{"compound": "Sn₆Pb₂Se₅S₃", "space_group": "Cm", "method": "HSE06", "calculated band gap [eV]": 0.9}